PBE0-D3(BJ)//ωB97X-D3(BJ) predicts that the gas-phase dissociative electron attachment e⁻ + BEtCl → BCl⁻ + C2H5 (remark: not checked against measurements) has a thermochemical threshold Eth(0 K) of 2.74 eV.
ωB97M-V//ωB97X-D3(BJ) predicts that RuCl3⁻ formation by electron attachment to gas-phase RuOCl3 with loss of a neutral oxygen atom (remark: not checked against measurements; unsure, as CCSD(T) disagrees) has a thermochemical threshold Eth(0 K) of 0.03 eV.
PBE0-D3(BJ)//ωB97X-D3(BJ) gives RuCl(OH)⁻ formation by electron attachment to gas-phase RuCl2(OH) with loss of a neutral chlorine atom (remark: not checked against measurements; a ground state's spin is unsure) a thermochemical threshold Eth(0 K) of 0.81 eV.
PBE0-D3(BJ)//ωB97X-D3(BJ) predicts that the gas-phase dissociative ionization e⁻ + AlMe2(CH2tBu) → AlMe2 + CH2tBu⁺ (rearranged) + 2 e⁻ (remark: not checked against measurements) has a thermochemical threshold Eth(0 K) of 9.63 eV.